Calculated properties

h-boron nitride in P6_3/mmc, No. 194, nitrogen-beryllium pair (NB–BeB), at the measured lattice, charge +1, atom: B with 3 N at 1.42 to 1.51 Å, 2.5 Å from the defect / HSE06 ΔSCF on r2SCAN geometries (remark: such values missed their lab check, which had only other elements) / core-level B 1s binding-energy shift (relative to the perfect crystal): 1.93 eV
cubic diamond (carbon), sulfur-boron pair (SC–BC), charge +1, atom: B with 3 C at 1.56 Å and 1 S at 1.72 Å, part of the defect / PBEsol ΔSCF on r2SCAN geometries (remark: such values missed their lab check, which had only other elements; one k-point can split like atoms by about 0.3 eV) / core-level B 1s binding-energy shift (relative to B on C's site at charge -1): 3.10 eV